Calculated properties

lone Co atom adsorbed on Ru(0001) with both in-plane lattice constants expanded by 1.5% / r2SCAN+rVV10 / adatom–Ru bond length (shortest) at the most stable site 2.41 Å / Δz from the clean surface's topmost atom, at the most stable binding site 1.74 Å / q_Bader at the most stable adsorption site 0.19 e / absolute value of the Hirshfeld-projected spin moment on the adatom, most stable site 2.27 μ_B / energy in the hcp hollow less that in the fcc hollow -0.194 eV
a single Al adatom on bare RuAl(110) / rev-vdW-DF2 / adatom–Ru bond length (shortest) at the most stable site 2.41 Å / Δz from the clean surface's topmost atom, at the most stable binding site 1.86 Å / q_Bader at the most stable adsorption site 0.94 e / absolute value of the Hirshfeld-projected spin moment on the adatom, most stable site 0.00 μ_B
single molybdenum adatom on Cu(111) whose surface layer is a quarter Ru / DFT-PBEsol (remark: the adatom is metastable, as it's lower once it enters or rearranges the surface; the added element's arrangement is assumed) / adatom–Ru bond length (shortest) at the most stable site 2.11 Å / Δz from the clean surface's topmost atom, at the most stable binding site 1.79 Å / q_Bader at the most stable adsorption site 0.50 e / absolute value of the Hirshfeld-projected spin moment on the adatom, most stable site 1.61 μ_B
a single Cu adatom on two layers of pseudomorphic Ru on Rh(111) / DFT-PBEsol (remark: the added element's arrangement is assumed) / adatom–Ru bond length (shortest) at the most stable site 2.49 Å / Δz from the clean surface's topmost atom, at the most stable binding site 1.94 Å / q_Bader at the most stable adsorption site 0.06 e / absolute value of the Hirshfeld-projected spin moment on the adatom, most stable site 0.00 μ_B / energy in the hcp hollow less that in the fcc hollow -0.032 eV